Task: estimate the transition-state theory on ωB97M-V//r2SCAN+rVV10 result for the reaction OH* + aniline → NHPh* + H2O on hydroxylated monoclinic HfO2(-111), with 2.3 terminal OH and 2.3 bridging OH per nm² (1.31 nm² cell, gas at 10 Pa) (remark: not checked against measurements; with estimated vibrations).
Answer: Arrhenius activation energy of desorption of the gaseous product (250 °C) 1.00 eV and log10 of the rate constant of desorption of the gaseous product in s⁻¹ (250 °C) 6.9

Task: estimate the rev-vdW-DF2 result for dissociation of adsorbed cyclo[CCHCHCHCHCH] into cyclo[CCCHCHCHCH]* and H* on Ir(111) (remark: this method missed its lab check).
Answer: activation barrier from the adsorbed reactant 1.01 eV

Q: What does PBEsol ΔSCF on r2SCAN+rVV10 geometries give for a Mg atom (bonded to 5 C, and to 2 O of the surface) of intact adsorbed MgCp2 on hydroxylated α-Al2O3(0001), with 15.3 bridging OH per nm² (coverage 0.73 per nm²) (remark: not checked against measurements; partly dissociated, with a bond stretched by over 18%)?
A: The core-level Mg 2p3/2 binding-energy shift (relative to Mg bonded to 10 C in gaseous MgCp2) is -1.56 eV.

Q: What does transition-state theory on rev-vdW-DF2//r2SCAN+rVV10 give for the reaction N-H* + MoO2Cl2 → N-MoO2Cl* + HCl at a full inhibitor layer of hexafluoroacetylacetone (enol) (bound by Hhfac + NH2* → C5HO2F6* + NH3; 1.7 per nm²), less one molecule per cell, on amorphous Si3N4, surface groups: 4.3 NH2/nm² + 4.3 NH/nm² (surface cell area 1.16 nm², p = 10 Pa) (remark: not checked against measurements; from a constrained structure, not a true saddle; its edge-sharing tetrahedra may be unusually reactive; one patch of a glass that a learned potential made; the slab has a lower form; with estimated vibrations)?
A: The log10 of the net rate per site in s⁻¹, ignoring competing reactions (250 °C) is -1.8, the log10 of the net rate per site in s⁻¹, ignoring competing reactions (400 °C) is -1.5 and the log10 of the net rate per site in s⁻¹, ignoring competing reactions (550 °C) is -1.2.

Q: What does r2SCAN with a full core hole give for an O atom (neighbours Ga at 1.82 Å (which has 5 O), In at 2.06 Å (7 O), In at 2.10 Å (6 O)) in a-In-Ga-O (cation ratio In:Ga = 3:1) (defect-free quenched configuration #2, spectral broadening 1 eV, measured ZnO peak used as the energy calibration standard) (remark: such values missed their lab check; a learned potential made the glass)?
A: The onset of the O K-edge absorption (where the cross-section reaches 0.25 Mb) is 531.58 eV, the centroid of the O K-edge absorption (over 528 to 548 eV) is 539.28 eV, the peak energy of the O K-edge absorption (1st of 3 peaks) is 532.8 eV, the peak energy of the O K-edge absorption (2nd of 3 peaks) is 539.0 eV and the peak energy of the O K-edge absorption (3rd of 3 peaks) is 543.0 eV.

Q: What does HSE06-D3(BJ)//r2SCAN+rVV10 give for the reaction Al* + 3 F* + CO(g) → Al vacancy + AlF3(CO)(g) at a top Al atom (originally bonded to 5 F) on α-AlF3(11-20) (1.39 nm² cell) (remark: not checked against measurements)?
A: The overall reaction energy per atom removed is 3.22 eV.

Q: What does harmonic transition-state theory on RPBE//rev-vdW-DF2 give for the reaction Ru(dmbd)(CO)3* → Ru(dmbd)(CO)2* + CO* on Ru(0001) precovered with 7.5 NH per nm² (1.59 nm² cell, dmbd: 2,3-dimethylbutadiene) (remark: may be too fast, as any rise to the separated fragments isn't counted)?
A: The log10 of the reaction probability per collision from the gas (300 °C, if the layer doesn't block it) is -14.0.

Task: estimate the HSE06 hybrid DFT result for the complex formed by N on the O site and C on the O site in β-gallia (space group C2/m) (charge 0, spin 1/2, on the O site with 3 Ga at a mean 1.87 Å and the O site with 3 Ga at a mean 1.87 Å, about Cs symmetry, nucleus: Ga with 4 O at 1.84 to 1.87 Å, 4.75 Å from the atom with the most spin, mean of 2 alike) (remark: this charge is never the stable one; the isotropic part lacks core polarization).
Answer: isotropic ⁶⁹Ga hyperfine coupling a 13.3 MHz and axial ⁶⁹Ga hyperfine coupling b (A∥ = a + 2b) 1.45 MHz

Task: estimate the LAK on r2SCAN geometries result for an O atom (neighbours Ga at 1.83 Å (which has 4 O), Zn at 1.93 Å (4 O), Zn at 2.00 Å (4 O); 2.56 Å from the defect) at interstitial H (charge 0; as H on metal; nearest metals Zn at 1.9 Å, Zn at 1.9 Å, Zn at 2.8 Å, Ga at 2.9 Å and Ga at 3.4 Å) in a-Ga-Zn-O (cation ratio Ga:Zn = 1:2) (remark: a learned potential made the glass; the structure isn't a minimum in HSE06; this form is never the stable one in HSE06).
Answer: isotropic ¹⁷O hyperfine coupling -12.3 MHz, principal ¹⁷O hyperfine value (smallest in size) -4.1 MHz, principal ¹⁷O hyperfine value (middle in size) -4.2 MHz and principal ¹⁷O hyperfine value (largest in size) -28.5 MHz

Task: estimate the r2SCAN meta-GGA result for interstitial Ni at the core of the 30° Shockley partial dislocation with P core atoms in gallium(III) phosphide (space group F-43m) (Burgers vector 1/6⟨112⟩, line along ⟨110⟩, glide plane (111), core structure: glide set, with its core atoms paired along the line, one defect per 15.4 Å of line) (remark: not checked against measurements; includes the potential of a charged line, which depends on the cell).
Answer: transition level above the bulk valence band (0/-1, at the core) 0.73 eV

Q: What does DLPNO-CCSD(T)/CBS//B3LYP-D4 plus ωB97M-V/SMD solvation with no outer waters and a literature proton hydration energy give for H3NSO3(aq) ⇌ H⁺(aq) + H2NSO3⁻(aq) (ligand, in any protonation state: sulfamate) (remark: the same calculation in ωB97M-V/SMD missed its lab check; the method's mean absolute error on like measurements is 3.2 log units)?
A: The pKa at 25 °C is 0.4.

Q: What does HSE06//r2SCAN+rVV10 give for the reaction NH3(g) → N(surface) + 3/2 H2(g) on initially clean Ge(100)-p(2×2) with buckled dimers after adsorption of 9.4 N atoms per nm² (1.28 nm² slab cell) (remark: r2SCAN+rVV10 missed its lab check on metals; a rebuilt layer, which a real surface needn't reach)?
A: The mean reaction energy (from zero up to this coverage) is 1.38 eV.

Task: estimate the r2SCAN+rVV10 result for t-Hf0.5Zr0.5O2:La (P42/nmc) with 12.5% La on the cation sublattice and 3.12% charge-compensating V_O on the O sublattice (εxx = εyy = -2% referred to the polar phase's (111) plane, this phase's own lowest-energy orientation, one SQS realization, Hf14Zr14La4O62) (remark: not checked against measurements; the tetragonal cell is distorted, and is tetragonal only on average).
Answer: computed band gap (counting any defect levels) 4.25 eV

Q: What does HSE06 on r2SCAN geometries give for an O atom (bonded to 1 Ga and 2 Zn; 3.91 Å from the defect) at interstitial H (charge -1; as a hydroxyl; nearest metals Zn at 2.6 Å, Zn at 2.6 Å, In at 2.7 Å, Ga at 2.8 Å and Ga at 3.1 Å) in low-density amorphous InGaZnO4 (4.75 g/cm³) (remark: such values missed their lab check; a learned potential made the glass; metals trap two of the electrons, and in HSE06 such forms are almost never as stable as charge +1)?
A: The quadrupole coupling C_Q of ¹⁷O is 4.49 MHz.

Q: What does RPBE//rev-vdW-DF2 give for Al(C2H5)F2(ads) on RhAl(110) with Al/Rh termination (remark: the same calculation in rev-vdW-DF2 missed its lab check)?
A: The adsorption energy (negative if bound) is -1.08 eV and the formation energy (against Al(s), CH4(g), HF(g) and H2(g)) is -2.02 eV.

Task: estimate the r2SCAN+SOC result for Mo3NiB3 (space group Cmcm) (r2SCAN-relaxed structure, a < b < c).
Answer: product ρλ of resistivity and mean free path (constant mean free path, along a) 15.5 ×10⁻¹⁶ Ω m², product ρλ of resistivity and mean free path (constant mean free path, along b) 13.6 ×10⁻¹⁶ Ω m², product ρλ of resistivity and mean free path (constant mean free path, along c) 15.5 ×10⁻¹⁶ Ω m² and product ρλ of resistivity and mean free path (constant mean free path, from the conductivity's mean over directions) 14.8 ×10⁻¹⁶ Ω m²

Q: What does r2SCAN + Boltzmann transport with a constant mean free path give for Cd3In (space group Pm-3m) (r2SCAN structure) (remark: this method missed its lab check; the lattice has imaginary phonons at 295 K in one or more functionals; the bands' parts of the mean Hall coefficient nearly cancel, so unequal scattering could change even its sign)?
A: The ordinary weak-field Hall coefficient at 295 K (negative if electron-like) is -0.210 ×10⁻¹⁰ m³/C.

Task: estimate the ωB97M-V without VV10//ωB97X-D3(BJ) result for gaseous InMe2(NMe2) (name: (dimethylamido)dimethylindium).
Answer: dipole moment 0.85 D

Task: estimate the RPBE result for a vacancy on the Sc sublattice in scandium monosilicide (space group Cmcm) (remark: the same calculation in r2SCAN missed its lab check on diffusion in compounds).
Answer: migration barrier (along a) 2.09 eV, activation energy of diffusion, formation plus migration (along a, stoichiometric crystal at 300 °C) 4.03 eV, migration barrier (along b) 2.64 eV, activation energy of diffusion, formation plus migration (along b, stoichiometric crystal at 300 °C) 4.58 eV, migration barrier (along c) 2.09 eV and activation energy of diffusion, formation plus migration (along c, stoichiometric crystal at 300 °C) 4.03 eV

Task: estimate the r2SCAN+rVV10 result for the reaction C5H7O2* + H2O → Hacac + OH* at a full inhibitor layer of acetylacetone (enol) (bound by Hacac + OH* → C5H7O2* + H2O; 2.8 per nm²) on w-CoO(0001) with a bridging OH density of 5.7 × 10¹⁴ cm⁻² (Co native oxide model) (in-plane cell area 1.40 nm²) (remark: the saddle may be that of another motion).
Answer: H-O distance at the transition state (a bond that the reaction forms) 0.99 Å, O-Co distance at the transition state (a bond that the reaction forms) 2.23 Å, O-H distance at the transition state (a bond that the reaction breaks) 2.48 Å, O-Co distance at the transition state (a bond that the reaction breaks, shortest of 3) 2.12 Å, O-Co distance at the transition state (a bond that the reaction breaks, longest of 3) 3.22 Å and lower bound on the transition state's imaginary frequency 65 cm-1

Q: What does rev-vdW-DF2 on r2SCAN+rVV10 geometries give for the reaction Si-O + HF → Si-F + H-O of one molecule with one Si-O bond in amorphous SiO2 with one OH group to six Si (modelled as Si36O75H6) (at one 1.62 Å bond picked as typical, with the attacked Si bonded to 4 O, and the leaving O to 2 Si at an angle of 131° to the bond) (remark: barely checked against measurements; the glass is a bond-switching model; probably about 0.2 eV too low, to judge by coupled cluster on molecules; the attacked bond doesn't fully break)?
A: The transition-state energy (relative to the free gas and the empty glass) is 0.97 eV and the activation barrier (from the molecule's lowest state beside the bond) is 0.65 eV.

Q: What does RPBE//r2SCAN+rVV10 give for the reaction HF(g) → HF(surface, split or whole) on hydroxylated monoclinic ZrO2(-111) with 4.5 μ-OH per nm², after adsorbing 3.0 HF/nm² (1.33 nm² slab cell) (remark: not checked against measurements; a rebuilt layer, which a real surface needn't reach)?
A: The mean reaction energy (from zero up to this coverage) is -1.24 eV and the mean reaction energy (from 1.5 per nm² up to this coverage) is -1.14 eV.

Q: What does r2SCAN+rVV10 give for indium-doped Hf0.5Zr0.5O2 in the polar Pca2_1 phase, In on 12.5% of cation sites with compensating V_O on 3.12% of O sites (zero external stress, random alloy modelled by one Hf14Zr14In4O62 SQS)?
A: The density is 8.030 g/cm³ and the effective polar phonon frequency is 270 cm-1.

Q: What does harmonic transition-state theory on RPBE//rev-vdW-DF2 give for the reaction CH3C(CH)CH3* → CH3C(C)CH3* + H* on W(110)?
A: The log10 of the forward rate constant in s⁻¹ (200 °C) is 10.9, the log10 of the forward rate constant in s⁻¹ (300 °C) is 11.4, the log10 of the forward rate constant in s⁻¹ (400 °C) is 11.7 and the log10 of the backward rate constant in s⁻¹ (300 °C, per site at unit coverages) is 4.9.